glassy LaAlO₃, reaction Al-O + HF → Al-F + H-O of one molecule with one Al-O bond, for cleavage of one 1.76 Å bond chosen for its low final-state energy, with attack on Al bound to 4 O and the leaving O bridging 2 Al and 1 La at 95° and 121° to the cleaved bond | PBE0-D3(BJ) on r2SCAN+rVV10 geometries (remark: a learned potential made the glass; the molecule falls apart with no barrier; the attacked bond doesn't fully break) | calculated Γ-point electronic gap of the cell in the reaction's final state: 6.14 eV